[PET-MAD-S 1.6 (machine-learned potential)] GePb5Se6Sn2Te2 (#8) (remark: doubtful: it includes the strain energy of another functional's geometry): energy relative to the composition-weighted average of SnGe3TeSe3 and SnPb3TeSe3 in their Pm forms = 14.77 meV/atom